First-principles data

* α-cristobalite SiO2(101) with a single-silanol surface concentration of 4.9 × 10¹⁴ cm⁻², reaction O-SiH(NMe2)2* + H2O → O-Si(NMe2)2(OH)* + H2 (co-reactant's ligand exchange; following O-H* + SiH(NMe2)3 → O-SiH(NMe2)2* + HNMe2; the grafted Si is bonded to one O of the surface), 1.63 nm² cell: r2SCAN+rVV10 lower bound on the transition state's imaginary frequency 849 cm-1